First-principles data

silicon, substitutional Sb next to O at an interstitial site, net charge +1, C1 with pseudo-Cs symmetry by PBEsol at r2SCAN's lattice → ⟨d(O–Si)⟩ (defect O, 2 neighbors, 64-site cell, 1 k-point) 1.630 Å
4H-silicon carbide in P63mc, Al atom occupying a Si lattice site next to an O atom occupying a C lattice site, 4H polytype, -1 charge state, C1 symmetry by HSE06 at r2SCAN's lattice (remark: the structure may be metastable in r2SCAN) → average distance between the defect O atom and 2 neighboring Si atoms 1.728 Å